{"compound": "double perovskite Sr2CdTeO6", "method": "r2SCAN", "magnetization M [μB per atom]": 0.00}
{"compound": "TmGaS3", "space_group": "No. 40", "method": "r2SCAN+rVV10", "remark": "4f moments left out", "magnetization M [μB per atom]": 0.00}